| Formula | Space group | Theory | Remark | Calculated electronic band gap [eV] |
|---|---|---|---|---|
| Sr19Al9N9 | #12 | HSE06 | - | 0.00 |
| Ti3NbIn2 | #65 | r2SCAN | - | 0.00 |
| PrSeBr | #14 | HSE06 | 4f levels left out | 2.99 |
| Os2TaAl | #225 | r2SCAN | - | 0.00 |
| NaSbO2 | #15 | evGW0 | - | 3.28 |
| BiAl(BO3)2 | R-3 | HSE06 | - | 5.64 |
| Bi3GaS6 | R3m | HSE06+D3 | - | 1.04 |
| Pm15YSe8O48 | #1 | r2SCAN | 4f levels left out | 3.52 |